First-principles data

According to r2SCAN meta-GGA, Ta8SiC3 (space group P-3m1) has a density of 14.16 g cm⁻³, an avg. NN distance r<sub>NN</sub> of 2.238 angstrom, a lattice parameter a of 6.393 angstrom, a c-axis lattice parameter of 5.010 angstrom, a mean interatomic distance between carbon and its 6 nearest neighbouring atoms of 2.228 angstrom and a mean interatomic distance between silicon and its 6 nearest neighbouring atoms of 2.367 angstrom.